compound, system, functional, remark, result
clean Si(001)-(2×1) surface, "band of the Si-H stretch of SiH bonded to three Si (one mode per cell) at the reacting site after the step SiH3Cl(g) → SiH2Cl* + H* (at the two atoms of one dimer (bare Si and bare Si)), 2.4 nm² cell", r2SCAN+rVV10, the product may have lower forms, harmonic normal-mode frequency 2158 cm⁻¹; anharmonic wavenumber estimated from a Morse potential 2078 cm⁻¹; harmonic wavenumber after deuteration (H → D) 1553 cm⁻¹
alpha-quartz SiO₂, "C-Li pair (C(Si)–Liᵢ), charge -1, C1 symmetry, local vibrational mode: the 2nd highest of 3, an asymmetric O-C-O stretch, in a phonon gap", RPBE at r2SCAN's lattice, "its lab check passed, but had no case like this", mode frequency (harmonic) 975 cm⁻¹
adsorbate-free β-Si₃N₄(0001) surface, "band of the antisymmetric C-H stretch of CH2 bonded to C and N (one mode per cell) at the reacting site after the step Hf(NEtMe)4 → Hf(NEtMe)3* + NEtMe*, 1.5 nm² cell", DFT (PBEsol), such values missed their lab check in r2SCAN+rVV10; the product may have lower forms, harmonic normal-mode frequency 2848 cm⁻¹
m-HfO₂, "Mg substitutional on Hf (Mg(Hf)), charge 0, C1 symmetry, local vibrational mode: the only one, mainly a stretch of O-O", HSE06 at r2SCAN's lattice, "its lab check passed, but had no case like this; may lie within the host's longitudinal optical band", mode frequency (harmonic) 944 cm⁻¹